DFT results

At the r2SCAN meta-GGA level, a V(Au)⁰ center in La₃Mg₂Au₃Tl (space group Amm2) (under Au-rich growth conditions, 2a site at x = 0, y = 0, z = 0.61) shows an unrelaxed E_form of 2.18 eV.

According to r2SCAN meta-GGA, a V(Ag)⁰ center in ScAg₄ (space group I4/m) (under silver-rich conditions) has an unrelaxed E_form of 1.30 eV and a change in total magnetic moment of 0.0 μ_B.

According to r2SCAN meta-GGA, a V(In)⁰ center in orthorhombic lanthanum indate (under indium-rich conditions) has an unrelaxed E_form of 10.12 eV and a change in total magnetic moment of 1 μ_B.

At the r2SCAN meta-GGA level, a V(F)⁰ center in BaCuTeF (space group P4/nmm) (under fluorine-rich conditions) shows an unrelaxed E_form of 6.53 eV and a change in total magnetic moment of 1 μ_B.

According to r2SCAN meta-GGA, a neutral Zr vacancy in Zr2Co (space group I4/mcm) (Zr-rich) (remark: ends as Co on Zr's site beside a vacancy of Co) has an unrelaxed E_form of 3.22 eV and a change in total magnetic moment of 0.2 μ_B.

At the r2SCAN meta-GGA level, a neutral Sr vacancy in SrNi5As3 (space group Cmcm) (Sr-rich) shows an unrelaxed E_form of 3.33 eV and a change in total magnetic moment of 0.0 μ_B.

According to r2SCAN meta-GGA, a V(Ta)⁰ center in D022 tantalum trialuminide (under tantalum-rich conditions) has an unrelaxed E_form of 2.26 eV and a change in total magnetic moment of 0.0 μ_B.

According to r2SCAN meta-GGA, a V(Ca)⁰ center in CaNi₂Si (space group P6₃/mmc) (under calcium-rich conditions) has an unrelaxed E_form of 3.34 eV and a change in total magnetic moment of 0.0 μ_B.

According to r2SCAN meta-GGA, a V(Ba)⁰ center in BaCo₂Ge₂ (space group I4/mmm) (under barium-rich conditions) has an unrelaxed E_form of 3.74 eV and a change in total magnetic moment of 0.0 μ_B.

According to r2SCAN+rVV10, a neutral P vacancy in Ba5P4 (space group Cmce) (site 8f at 0 0.1 0.6, P-rich) has an unrelaxed E_form of 2.63 eV and a change in total magnetic moment of 1 μ_B.

According to r2SCAN meta-GGA, a V(Ba)⁰ center in BaSn (space group Cmcm) (under barium-rich conditions) has an unrelaxed E_form of 2.48 eV.

At the r2SCAN meta-GGA level, a neutral B vacancy in Ta5B6 (space group Cmmm) (site 4j at 0 0.46 0.5, B-rich) shows an unrelaxed E_form of 1.02 eV and a change in total magnetic moment of 0.0 μ_B.